First-principles data

Calculations on La6Mg4Pd13 (Im-3m) with r2SCAN yield an E_form of -0.81 eV atom⁻¹.
Calculations on Y6PSe5 (C2/m) with r2SCAN yield an E_form of -2.04 eV atom⁻¹.
With r2SCAN+rVV10, we obtain for C4H12O10Sr (P-1) an E_form of -1.18 eV atom⁻¹.
With r2SCAN+U, we obtain for CeMn2SnO6 (R3) an E_form of -2.44 eV atom⁻¹.
Calculations on SrLaAuSi3 (Fmmm) with r2SCAN yield an E_form of -0.76 eV atom⁻¹.
Calculations on La4Ni3Cu (Pmm2) with r2SCAN yield an E_form of -0.23 eV atom⁻¹.
With r2SCAN+rVV10, we obtain for CsYbInTe3 (Cmcm) an E_form of -1.20 eV atom⁻¹.
Calculations on InNbF6 (R-3m) with r2SCAN yield an E_form of -3.02 eV atom⁻¹.
With r2SCAN+rVV10, we obtain for C14H15N3S (P-1) an E_form of -0.02 eV atom⁻¹.
With r2SCAN+rVV10, we obtain for C13H11BrO2S (P-1) an E_form of -0.09 eV atom⁻¹.
Calculations on Cu2P (Fm-3m) with r2SCAN yield an E_form of -0.12 eV atom⁻¹.
With r2SCAN, we obtain for UPtGe (Pnma) an E_form of -0.86 eV atom⁻¹.